First-principles data

AsClF2 in Ama2 by r2SCAN+rVV10 => electron mass (along c) 0.78 m_e, electron mass (along b) 1.0 m_e, electron mass (along a) 1.1 m_e
Y₅ON₄ in Immm by r²SCAN => wavelength (dip in reflectance) 660 nm, reflectance (dip in reflectance) 1 %
Cu₇Cd₄As in Pnnm by r²SCAN => width of hyperbolic range 0.00 eV, mean interband ε2 from 800 to 2500 nm 53
Nb3Se5 in P1 by r²SCAN => mean Bader charge (Nb) 1.42 e, mean Bader charge (Se) -0.85 e
SrBi₂O₄ in C2/m by r2SCAN+rVV10 => gap slope with pressure -59.9 meV/GPa, theoretical gap slope with log volume 1.56 eV, theoretical least direct gap slope with log volume 1.41 eV, hydrostatic bulk modulus 26.0 GPa
Na₂InCrO₄ in P2/m by r2SCAN+U => mean Bader basin volume (Na) 7.8 Å³, mean Bader basin volume (In) 11.5 Å³, mean Bader basin volume (Cr) 8.2 Å³, mean Bader basin volume (O) 13.8 Å³
TiV₂Al₃ in Cmmm by r²SCAN => quadrupole coupling size (V) 2.65 MHz, highest NQR line (V) 0.560 MHz
La2AgSe in Cmcm by r2SCAN+rVV10 (remark: metallic, and in good metals electrons carry most of the heat) => bulk over shear modulus 2.72, longitudinal sound speed 3.73 km/s, transverse sound speed 1.85 km/s, mean sound speed 2.08 km/s, Debye temperature 202 K, minimum lattice thermal conductivity 0.44 W/(m K)
Pu₂Te₄O₁₁Cl₂ in P1̄ by r²SCAN => magnetic moment 0.42 μB/atom
Cs₃Re₄O₄(PO₄)₃ in P4̄3m by r²SCAN => effective density of valence states at 300 K 3.7e+20 per cm³, distance to the next valence band of its spin 0.00 eV, distance to the valence top of the other spin 1.57 eV
Cu₂Ag₃ in P4/nmm by r²SCAN => formation energy 0.04 eV/atom
Mg3Rh4Zn in R-3m by r²SCAN => colour CIELAB (L*) 76, colour CIELAB (a*) 3, colour CIELAB (b*) 0.00, colour CIELAB (C*) 3
Li₂CuSn in F4̄3m by r²SCAN => mean Bader basin volume (Li) 3.6 Å³, mean Bader basin volume (Cu) 20.9 Å³, mean Bader basin volume (Sn) 33.2 Å³
DyAuGe in P6₃mc by r²SCAN => colour CIELAB (L*) 83, colour CIELAB (a*) -4, colour CIELAB (b*) 2, colour CIELAB (C*) 5
CaCo(SO4)2 in C2/m by r2SCAN+U => distance to the next valence band of its spin 0.08 eV
Pd7Ge2Bi in I4/mmm by r²SCAN => reflectance (450 nm) 52 %, reflectance (550 nm) 59 %, reflectance (633 nm) 60 %, reflectance (650 nm) 60 %
Mn2PdZn9 in C2/m by r²SCAN => states at the Fermi level 0.37 per eV per atom
HfTiPd₄Al₂ in P6̄m2 by r²SCAN => mean interband ε2 from 800 to 2500 nm 22
LaYBiTe in R3m by r2SCAN+rVV10 => states at the Fermi level 0.43 per eV per atom
K₂CuMnBr₆ in I4/m by r2SCAN+U+rVV10 => magnetisation 0.17 T
LaYPt₄ in F4̄3m by r²SCAN => formation energy -1.15 eV/atom
Ba₄SnSbO in Cmcm by r2SCAN+rVV10 => states at the Fermi level 0.43 per eV per atom
Ca₅Sn₂As₆ in Pbam by r2SCAN+rVV10 => electron mass (along c) 0.15 m_e, electron mass (along b) 0.22 m_e, electron mass (along a) 0.27 m_e
GdNpO5 in C2/c by r²SCAN => volume 15.8 Å³/atom